First-principles data

hybrid DFT (HSE06) gives Pd at the Ga position (PdGa) in zinc-blende GaP (F-43m) (total spin moment of 1 μB in the -2 charge state and 0 μB in the -3 charge state) a transition level above valence band (-2/-3) of 2.01 eV and a transition level below conduction band (-2/-3) of 0.25 eV. DD-PBE0 on HSE06 geometries gives an Al–Al defect pair (AlSi–AlSi) in 3C-SiC (3C polytype, charge -1, spin 1/2, about C2v symmetry, nucleus: Si with 4 C at 1.87 to 1.90 Å, 4.78 Å from the atom with the most spin, mean of 2 alike) a net spin on the atom (in its Voronoi cell) of 0.008 electrons. DFT (r2SCAN) gives an H atom (neighbours Zn at 1.87 Å (which has 3 O), In at 1.94 Å (5 O); nearest O at 2.64 and 2.66 Å) at an O vacancy holding one H (charge +1; as H on metal; the missing O was bonded to 2 In and 2 Zn; nearest metals Zn at 1.9 Å, In at 2.0 Å, Zn at 2.3 Å, In at 2.4 Å and Ga at 3.4 Å) in a-InGaZnO4 (cooling rate 3 K/ps) (remark: such values missed their lab check, which had only other elements; a learned potential made the glass) a quadrupole coupling C_Q of ²H of 0.047 MHz and a field-gradient asymmetry η of 0.17. DFT (r2SCAN) gives an Al–Cu defect pair (Al_Hf–Cu_i) in monoclinic HfO2 (charge -2, atom: Cu with 3 O at 1.93 to 2.51 Å, 1 Al at 2.56 Å and 3 Hf at 2.56 to 2.75 Å, part of the defect) a Bader charge of Cu (ground state) of -0.03 e. DFT (r2SCAN) predicts that an O atom (bonded to 2 In and 2 Zn; to 1 In and 3 Zn without the defect; 3.99 Å from the defect) at interstitial H (charge +1; as a hydroxyl; nearest metals In at 2.6 Å, In at 2.6 Å, In at 2.9 Å, In at 3.4 Å and In at 3.5 Å) in amorphous In-Zn oxide (In:Zn = 2:1) (remark: not checked against measurements; a learned potential made the glass; without the cell's charged background, about 0.2 eV higher per unit of positive charge; with the core hole its sign may differ) has an initial-state O 1s binding-energy shift (relative to its element's mean in the defect-free film) of -0.26 eV and an initial-state O 1s binding-energy shift (relative to the same atom without the defect) of 0.18 eV. detailed balance with unit sticking on RPBE//rev-vdW-DF2 predicts that AlCl adsorbed on Al-terminated Ni2Al3(10-11) (remark: the same calculation in rev-vdW-DF2 missed its lab check on binding energies) has a log10 of the desorption rate constant in s⁻¹ (200 °C) of -6.0, a log10 of the desorption rate constant in s⁻¹ (300 °C) of -2.2 and a log10 of the desorption rate constant in s⁻¹ (400 °C) of 0.4. HSE06 ΔSCF on r2SCAN+rVV10 geometries predicts that a C atom (bonded to 3 C) of intact adsorbed benzaldehyde on hydroxylated (-111) face of monoclinic-phase ZrO2 bearing 4.5 bridging OH groups per square nanometer (adsorbed at a surface density of 0.75 × 10¹⁴ per cm²) (remark: not checked against measurements; a bond of the surface opens) has a core-level C 1s binding-energy shift (relative to C bonded to 3 C in gaseous benzaldehyde) of -1.24 eV. ωB97M-V//ωB97X-D3(BJ) gives the gas-phase dissociative ionization e⁻ + Pt(CO)2(NMe3) → Pt(CO)(NMe3)⁺ + CO + 2 e⁻ (remark: not checked against measurements; far from the other functionals) a thermochemical threshold energy at 0 K of 7.95 eV. r2SCAN + T-matrix predicts that As at the N position (AsN) in wurtzite AlN (net charge: +1, unpaired electrons: 1) (remark: not checked against measurements; the defect's scattering is probably a little low; a charged defect's resonance can depend on the cell's size; leaves out scattering by the defect's spin or reorientation) has a lowest resonant phonon-scattering frequency (sharp or broad, from the scattering phase shifts) of 3.5 THz. LAK on r2SCAN geometries gives an O atom (bonded to 3 Ga at 1.85 to 2.04 Å) in amorphous gallium-zinc oxide (1:1 Ga:Zn) (pristine, quenched model 7) (remark: such values missed their lab check; a learned potential made the glass) a quadrupole coupling C_Q of ¹⁷O of 3.12 MHz. rev-vdW-DF2//r2SCAN+rVV10 predicts that the reaction H* + H* → H2(g) (recombinative desorption) at two top atoms that face each other across a trough (In-H and As-H) on otherwise clean InAs(110) (1.57 nm² cell) (remark: r2SCAN+rVV10 missed its lab check on barriers) has an activation barrier of 0.50 eV and a reverse barrier (from the adsorbed products) of 1.06 eV. r2SCAN+rVV10 gives WCl5 on the Ge(100)-(2×1):H surface, one H on every dimer atom (adsorbed as the whole molecule, 0.78 per square nanometre) (remark: not checked against measurements) an adsorption energy (negative if bound) of -0.90 eV. HSE06 ΔSCF on r2SCAN geometries predicts that a Ga atom (with a share of the trapped electrons; neighbours O at 1.87, 1.88 and 1.91 Å; nearest metal Ga at 2.70 Å; 1.58 Å from the defect) at an O vacancy (charge 0; the missing O was bonded to 1 In and 2 Ga; nearest metals Ga at 1.5 Å, Ga at 1.6 Å, In at 2.3 Å, Zn at 2.9 Å and Zn at 2.9 Å) in In-Ga-Zn oxide (amorphous, 1:2:1 metal atomic ratio) (remark: not checked against measurements; a learned potential made the glass) has a core-level Ga 2p binding-energy shift (relative to its element's mean in the defect-free film) of -0.68 eV. hybrid DFT (HSE06) gives Cr on Hf's site in HfZrO4 (Pc) (net spin 1 μB at charge +1 and 2 μB at charge 0) a transition level above valence band (+1/0) of 1.07 eV and a transition level below conduction band (+1/0) of 4.55 eV. PBEsol on HSE06 geometries predicts that a defect pair of a substitutional Au impurity and vanadium in an interstitial position in diamond cubic Si (charge -1, spin 3/2, about C3v symmetry, nucleus: V with 9 Si at 2.49 to 2.72 Å and 1 Au at 2.61 Å, part of the defect and with the most spin) (remark: sensitive to the k-mesh) has a net spin on the atom (in its Voronoi cell) of 1.556 electrons. rev-vdW-DF2 predicts that WOF4* → WF4* + O* on I-precovered, Si-terminated tetragonal WSi2(112) (5.6 I/nm²) (lateral cell area: 1.24 nm²) (remark: this method missed its lab check on clean surfaces' barriers; the surface itself rearranges; the layer has a lower arrangement that the search missed; the layer rearranges into a higher form than its reference, and a lower one may exist; may include a further rebuilding of the surface; DFT didn't follow the whole path) has an activation barrier from the adsorbed reactant of 2.48 eV.